First-principles data

- Tl2SnCl4F2 in I4/mmm, #139: HSE06+D3 computed bandgap 4.7 eV
- AlGeTe in R-3m, #166: DFT-HSE06 computed direct band gap 1.26 eV, computed band gap with SOC 1.20 eV
- Zr2Ni3Al5 in R3m, #160: DFT-r2SCAN cell volume per atom 15 Å3/atom
- TiSi2O6 in C2/c, #15: the study of doping limits (r2SCAN, against HSE06's band edges) n-type doping limit below the CBM -1.03 eV, E_F − E_V at the p-type doping limit 1.39 eV
- CuMn2O6 in P-31m, #162, (10-12)-oriented surface: r2SCAN+U+rVV10 γ_surf 1.1 J/m²
- TlLa4Te3 in I4/mmm, #139, (100)-oriented surface: DFT-r2SCAN r²SCAN adsorption energy E_ads of molecularly adsorbed H2 -0.17 eV
- Ta3SiN in Cmcm: DFT-r2SCAN bulk modulus B_0 266 GPa
- MgAu14In in Amm2, #38: DFT-r2SCAN net spin moment 0.0 μ_B/atom